DFT results

monoclinic ZrO2 (P21/c), Mg on Zr's site next to Nb on Zr's site, charge -2, spin 1/2, about C1 symmetry, nucleus: Zr with 7 O at 2.06 to 2.28 Å, 3.44 Å from the atom with the most spin; PBEsol on HSE06 geometries (remark: hardly checked against measurements for such a metal; the isotropic part is numerically unsure by about 3 MHz; the isotropic part lacks core polarization); isotropic hyperfine parameter a for zirconium-91 -12.8 MHz
HfZrO4 (Pc), Sc on Hf's site next to Ta on Hf's site, polar orthorhombic phase, Hf and Zr in alternate (001) planes, charge -1, spin 1/2, about C1 symmetry, nucleus: Zr with 7 O at 2.04 to 2.26 Å, 3.44 Å from the atom with the most spin; r2SCAN on HSE06 geometries (remark: hardly checked against measurements for such a metal; the isotropic part is numerically unsure by about 3 MHz; the isotropic part lacks core polarization; in a test radical the isotropic part was over 25% off the all-electron value); isotropic hyperfine parameter a for zirconium-91 -6.48 MHz